| formula | system | theory | remark | thermochemical threshold at 0 K [eV] |
|---|---|---|---|---|
| gas-phase dissociative electron attachment e⁻ + TiCl3(OSiMe3) → TiCl2(OSiMe3) + Cl⁻ | - | B2GP-PLYP-D3(BJ)//ωB97X-D3(BJ) | not checked against measurements | 0.65 |
| the gas-phase dissociative electron attachment e⁻ + PtHMe3 → PtMe3 + H⁻ | - | PBE0-D3(BJ)//ωB97X-D3(BJ) | not checked against measurements | 1.66 |
| the gas-phase dissociative ionization e⁻ + GaClBr2 → GaClBr⁺ + Br + 2 e⁻ | - | B2GP-PLYP-D3(BJ)//ωB97X-D3(BJ) | not checked against measurements | 11.45 |
| gas-phase dissociative electron attachment e⁻ + tBuF → tBu + F⁻ | parent molecule: tert-butyl fluoride | B2GP-PLYP-D3(BJ)//ωB97X-D3(BJ) | not checked against measurements | 1.51 |